At the HSE06+D3(BJ) level, W$_3$Ta$_3$S$_6$SbTe$_5$ (space group No. 157) (near configuration) shows a density of states N(E) averaged over approximately E$_F$ ± 0.4 eV of 0.378 states/eV per atom. At the AM05 level, a neutral Au-site vacancy in Bi$_2$AuPt (space group No. 166) (calculated in a cell of 28 atoms) shows a density of states N(E) averaged over approximately E$_F$ ± 0.4 eV of 0.446 states/eV per atom. According to r²SCAN+rVV10, a neutral Pd-site vacancy (9-fold site) in Pb$_2$Pd$_3$Te$_2$ (space group No. 59) (calculated in a cell of 28 atoms) has a density of states N(E) averaged over approximately E$_F$ ± 0.4 eV of 0.327 states/eV per atom. According to DFT-PBEsol, a neutral Ni-site vacancy (next to 3 Sc and 6 Sn) in SnNiSc (space group No. 189) (calculated in a cell of 27 atoms) has a density of states N(E) averaged over approximately E$_F$ ± 0.4 eV of 0.458 states/eV per atom. At the HISS level, AlHf$_6$As$_2$ (space group No. 189) shows a density of states N(E) averaged over approximately E$_F$ ± 0.4 eV of 0.239 states/eV per atom. According to HISS, ReNbS$_2$Te$_2$ (space group No. 44) has a density of states N(E) averaged over approximately E$_F$ ± 0.4 eV of 0.374 states/eV per atom. At the hybrid DFT (HSE06) level, CuIrCa$_4$ (space group No. 15) shows a density of states N(E) averaged over approximately E$_F$ ± 0.4 eV of 0.447 states/eV per atom. According to r²SCAN+SOC, a neutral S-site vacancy (site 1 of 2) in Y$_4$SiSeS$_2$ (space group No. 10) (calculated in a cell of 32 atoms) has a density of states N(E) averaged over approximately E$_F$ ± 0.4 eV of 0.342 states/eV per atom.